Crystal  Space group  Case  Method  DOS near E$_{F}$ (about ±0.4 eV) [states/eV per atom]
orthorhombic Sc$_{5}$SbBi$_{4}$  Immm  neutral point defect V$_{Sc}$ (site 2 of 3), 30-atom cell  OFR2  0.337